Simulation summary

Calculations on V_O with added F near the a-Al<sub>2</sub>O<sub>3</sub>/a-InGaZnO<sub>4</sub> interface (0.7 Å into the amorphous InGaZnO4 from interface 2) with r²SCAN (remark: one site in one model; a lower structure may be missing; includes a wider rearrangement of the stack; not checked against measurements) yield a binding energy (positive if bound) relative to interstitial F 6.3 Å into the amorphous InGaZnO<sub>4</sub>, Fermi level at the CBM of amorphous InGaZnO<sub>4</sub> of 2.27 eV. With HSE06 on r2SCAN+rVV10 geometries, we obtain for perovskite (SrTiO<sub>3</sub>)_8 containing 4 substitutional Zr at Ti positions (one quasi-random cell, stress-free) (remark: not checked against measurements) an E<sub>form</sub> from 0.5 perovskite-type SrTiO<sub>3</sub> and 0.5 perovskite-type SrZrO<sub>3</sub> of 88.6 meV per formula unit. Calculations on (dimethylamino)trimethylsilane adsorbed on amorphous TiO<sub>2</sub> with 4.1 OH/nm² (1.46 nm² cell) with transition-state theory on optB88-vdW//r2SCAN+rVV10 (remark: not checked against measurements; one patch of a glass that a learned potential made) yield an Arrhenius activation energy E<sub>a</sub>,des for desorption of the intact molecule, T = 250 °C of 1.12 eV, a log10 of the rate coefficient for molecular desorption in s⁻¹ at 150 °C of 5.7, a log10 of the rate coefficient for molecular desorption in s⁻¹ at 250 °C of 8.3, a log10 of the rate coefficient for molecular desorption in s⁻¹ at 350 °C of 10.0 and a log10 of the rate coefficient for molecular desorption in s⁻¹ at 450 °C of 11.2. Calculations on one Ne atom on free-standing monolayer 1H-MoS2 with one Mo vacancy with r2SCAN+rVV10 yield a zero-point contribution to the permeation TS energy with respect to the isolated gas-phase species of 0.039 eV. With RPBE, we obtain for migration of the Co<sub>Ag</sub>–Va<sub>Ag</sub> pair in fcc silver (path: the lowest for long-range travel) a migration energy barrier of 0.66 eV. With HSE06-D3(BJ) on r2SCAN+rVV10 geometries, we obtain for a parallel bilayer of HfS2 on ZrS2 sliding from AbC AbC to AbC BcA stacking (sites lettered from the bottom, anions in capitals, strained to a common lattice) (remark: not checked against measurements) a change in the electrostatic potential discontinuity, top-side minus bottom-side vacuum of -11.1 mV and a switchable 2D polarisation (half the magnitude of the change in vertical dipole per unit area) of 0.049 pC/m. Calculations on Cr at the Ga position (Cr<sub>Ga</sub>) in monoclinic IGZO in P2/m, #10 (Ga and Zn ordered in rows, charge +1, spin 1, about Cs symmetry, nucleus: In with 6 O at 2.16 to 2.27 Å, 3.61 Å from the atom with the most spin) with PBEsol on HSE06 geometries (remark: the isotropic part lacks core polarization) yield a Fermi contact hyperfine parameter a of ¹¹⁵In of 29.9 MHz and a ¹¹⁵In anisotropic HF coupling A<sub>aniso</sub> (A∥ = A<sub>iso</sub> + 2A_aniso) of 1.62 MHz. With r²SCAN, we obtain for w-AlN:La with La at 4.17% of cation sites (stress-free, one quasi-random Al46La2N48 cell) (remark: not checked against measurements) an a-axis lattice constant of 3.142 Å and a unit-cell edge c of 5.037 Å. With DD-RSH-CAM, we obtain for N in an interstitial position (N<sub>i</sub>) in α-gallium oxide in R-3c, #167 (remark: a lower state may be missing; this method missed its lab check on levels) a ZPL position for hole capture by a center of charge +2 of 3.28 eV and a relaxation energy E<sub>rel</sub> (hole capture, initial charge +2) of 2.71 eV. Calculations on an O atom (bonded to 2 In and 1 Zn at 1.90 to 2.15 Å) in a-InZnO (In:Zn = 2:1) (defect-free, quenched sample 2) with HSE06 on r2SCAN geometries (remark: such values missed their lab check; a learned potential made the glass) yield a NQCC C_Q for ¹⁷O of 5.05 MHz. Calculations on Li at the Ga position (Li<sub>Ga</sub>) in α-gallium nitride (charge 0, Cs but nearly C3v symmetry, local vibrational mode: the 3rd highest of 5, mostly of atoms other than the defect's Li, in a phonon gap) with r²SCAN yield a fractional contribution to the kinetic energy of the mode from one nitrogen atom located 2.16 Å from the defect lithium of 0.63, a fractional contribution to the kinetic energy of the mode from one nitrogen atom located 2.10 Å from the defect lithium of 0.08, a kinetic energy fraction of the mode localized on a Ga atom near the defect of 0.06 and a mode kinetic energy fraction on the defect Li of 0.05. Calculations on the transition state of the gas-phase insertion Ti(CH3)Cl3 + SiH2 → Ti(SiH2Cl)(CH3)Cl2 (singlet path, step 2 of 2) with ωB97X-D3(BJ) yield a Ti–Cl distance (bond broken in the reaction) of 3.23 Å, a titanium-chlorine bond order from Mayer analysis for the bond that the reaction breaks of 0.12, a Ti-Si bond distance (bond that forms during the reaction) of 2.48 Å, a Ti-Si Mayer bond order (bond formed by the reaction) of 0.92, a Si-Cl bond distance (bond that forms during the reaction) of 2.08 Å and a Si-Cl Mayer bond order (bond formed by the reaction) of 1.05.